{"formula": "grain boundary diffusion of Cl along the Σ5 (210)[001] symmetric tilt grain boundary in fcc Rh", "xc": "PBEsol", "remark": "the same calculation in r2SCAN missed its lab check", "migration barrier of the pair of substitutional Cl and a vacancy on Rh sites (along [001]) [eV]": 1.27, "migration barrier of the pair of substitutional Cl and a vacancy on Rh sites (along [1-20]) [eV]": 1.97, "migration barrier of the Cl interstitial or interstitialcy (along [001]) [eV]": 0.47, "migration barrier of the Cl interstitial or interstitialcy (along [1-20]) [eV]": 1.25}